{"formula": "monoclinic MoW3Te8", "sg": "#6", "xc": "OFR2", "remark": "doubtful: it includes the strain energy of another functional's geometry", "mixing enthalpy with respect to P21/m MoTe2 and P21/m WTe2 [meV atom⁻¹]": -0.154}